Computed values

A Si atom (bonded to 1 P at 2.29 Å and 3 Si at 2.34 to 2.41 Å; bonded to the added P; 1.9 Å into the Si from the interface) at a Si dangling bond (backed by three Si, a model of the Pb1 centre) with P in place of the Si (charge 0; 0.6 Å into the Si from the interface) in a stack of SiO2/Si(001) stack was studied in PBEsol ΔSCF on HSE06 geometries (remark: atoms' shifts narrowly missed their lab check; one small model of the interface; the frozen core made Si's shifts 12% too large in test molecules), where its ΔEB(Si 2p) referenced to the mean EB inside the Si without the defect equals 0.26 eV, its Si 2p binding energy shift due to initial-state effects, relative to the line averaged over the silicon interior before the defect is introduced equals 0.17 eV and its final-state relaxation part of the Si 2p chemical shift vs. the average line inside defect-free silicon equals 0.09 eV.